First-principles data

V10Co [C2/m] by r2SCAN+rVV10 => DOS within ~0.4 eV of EF 1.197 states/eV per atom
PtNiF2 [R-3m], (11-20) surface, 7.0 Å film by r2SCAN+rVV10 => surface energy 1.04 J/m^2
Zr3RuFe2 [P4/mmm], V_Zr⁰ (14-fold site), 24-atom supercell by DFT (PBEsol) => avg. 1NN radial relaxation around the defect (+ outward, − inward) -0.002 Å, max. displacement of host atoms 0.261 Å
Nb3Ir4Zn [P4/mmm], (110)-oriented surface, 6.1 Å thick by PET-OMat-S (machine-learned potential) => surface energy 2.36 J/m^2
Ti2NbSn [P42/mmc], As_Sn, on 1 of 8 sublattice sites by r2SCAN meta-GGA => lattice parameter along the a axis 5.253 Å, lattice parameter c 5.190 Å, mean distance between the dopant and its 12 nearest neighbours 2.822 Å, lattice volume change on a per-atom basis -1.324 %
BaSc2As2 [I4/mmm] by PET-OMat-S (machine-learned potential) => E_form -1.06 eV per atom
MgSc2Au4Al [R-3m], V_Sc⁰, 32 atoms per supercell, pure elements as reference by DFT (PBEsol) => formation enthalpy 2.72 eV
ScHfZr6 [Amm2], Nb_Hf, on 1 of 4 sublattice sites by SevenNet-0 (machine-learned potential) => ΔE_sub 0.42 eV
Ag3AsS4 [Pmn21], Ir_As, on 1 of 4 sublattice sites by evGW0@PBEsol (remark: doubtful) => computed largest energy gap near the Fermi level 0.692 eV, computed highest occupied to lowest unoccupied eigenvalue gap 0.692 eV
Cd4Zn2Se5Te [Cm], H_i⁰, 36-atom supercell by HSE06 hybrid DFT => computed largest energy gap near the Fermi level 1.464 eV, computed highest occupied to lowest unoccupied eigenvalue gap 0.000 eV
Zr8Bi [I4/mmm], (001)-oriented surface, 8.4 Å thick by r2SCAN+SOC => DOS within ~0.2 eV of EF 1.381 states/eV per atom
NaBTiO4 [I-4], (100)-oriented surface, 12.3 Å thick by HISS => computed direct band gap 3.054 eV
Nb3Cu [P4/nmm] by r2SCAN+rVV10 => DOS within ~0.4 eV of EF 0.830 states/eV per atom
Y3PdZn3Si2 [P-62m] by PET-OMat-S (machine-learned potential) => average volume per atom 19.4 Å³ per atom
MgCd4Te5 [R3m], (11-20)-oriented surface, 6.9 Å thick by HISS => computed energy band gap 2.72 eV
Hf2AlGa5 [Cmmm] by DFT (PBEsol) => DOS within ~0.4 eV of EF 0.307 states/eV per atom, ω_max(Γ) of the simulation cell 354.6 cm⁻¹, enthalpy of mixing ΔH_mix from the I4/mmm end members HfGa3 and HfAl3 20.30 meV/atom
LaCuNiGe2 [I-4m2], (100) surface, 8.3 Å film by DFT (PBEsol) (remark: doubtful) => DOS within ~0.2 eV of EF 0.713 states/eV per atom
LaY2ScIn4 [R-3m] by PET-OMAD-S (machine-learned potential) => E_form -0.50 eV per atom
Cr2AlC [R3m], vanadium-on-Cr substitution (site 2 of 2), on 1 of 14 sublattice sites by vdW-DF2 => DOS within ~0.4 eV of EF 0.845 states/eV per atom
Ag3Sn4 [C2/m], (001)-oriented surface, 5.5 Å thick by r2SCAN+SOC (remark: doubtful: it includes the strain energy of another functional's geometry) => surface energy 0.54 J/m^2
Al5P2AsSb2 [Imm2], (100)-oriented surface, 4.1 Å thick by DFT (PBEsol) => VBM depth below vacuum 5.59 eV
SrHN [Cmcm], (001)-oriented surface, 13.6 Å thick by optB88-vdW => computed direct band gap 1.454 eV
AlNbO4 [C2/c] by HLE16 (remark: doubtful) => electron effective mass 4.69 mₑ
FeInGaO4 [Imma], neutral Ga vacancy, 28-atom cell by HSE06 hybrid DFT => DOS within ~0.4 eV of EF 0.030 states/eV per atom, spin polarization near the Fermi level -98.21 %, net μ_spin per cell 19 μ_B, maximum spin magnetic moment on a single atom 4.093 μ_B